## GaVO4 (space group Cmcm), -1.5% uniaxial strain along [100]
HSE06 results
V/N: 11.5 Å³/atom

## GdAgOSe (space group P4/nmm)
PBEsol results
mass per unit volume: 8.360 g/cm³
avg. NN distance r$_{NN}$: 2.507 angstrom
unit-cell parameter a: 3.947 angstrom
c-axis length: 9.181 angstrom
average nearest-neighbor distance at the 4-coordinate Gd site: 2.273 angstrom

## InAu$_{2}$Sb (space group #6)
PBEsol results
V/N: 21.4 Å³/atom

## cubic perovskite barium titanate
HSE06 results
calculated bandgap energy: 3.25 eV
lab value: band gap = 3.41 eV (thermal gap from high-temperature equilibrium conductivity (above 600 C), conductivity minimum vs PO2)

## MoTi$_{2}$Ge$_{2}$Si$_{4}$ (space group #21)
PBEsol results
density of states within about 0.2 eV of the Fermi energy: 0.301 states/eV per atom

## Ruddlesden-Popper strontium orthotitanate (space group #139), shear strain of +3% between the [110] and [001] directions
PBEsol results
remark: doubtful
hole eff. mass (directional harmonic avg.): 1.467 m₀

## ordered Sn$_{0.375}$Ge$_{0.4375}$Si$_{0.1875}$ (space group #6)
GAM results
calculated bandgap energy: 0.00 eV

## Co2AlSn2 (space group P-3m1)
HSE06 results
heat of formation: 0.02 eV atom⁻¹

## InTi$_{4}$C$_{2}$O (space group #187)
HSE06 results
V/N: 12.3 Å³/atom

## ordered PbS$_{0.625}$Se$_{0.375}$ (space group #12), C2/m ordering, 46% unlike pairs
PET-OMat-S (machine-learned potential) results
V/N: 28.2 Å³/atom

## ordered MoS$_{0.5}$Se$_{1.5}$ (space group #156)
r2SCAN+D3(BJ) results
unit-cell parameter a: 3.268 angstrom
c-axis length: 12.83 angstrom
mass per unit volume: 6.453 g/cm³
avg. NN distance r$_{NN}$: 2.486 angstrom
smallest first-neighbour distance of molybdenum: 2.416 angstrom
largest Mo–ligand distance in the first coordination shell: 2.527 angstrom

## ditantalum boride (Ta$_{2}$B) (space group #140)
PBEsol results
density of states within about 0.2 eV of the Fermi energy: 0.475 states/eV per atom